Simulation summary

Calculations on orthorhombic ScZr<sub>5</sub>Rh<sub>6</sub>(010) in Cmmm (film thickness 6.9 Å) with HSEsol (remark: doubtful: it includes the strain energy of another functional's geometry) yield a surface energy of 1.68 J/m2.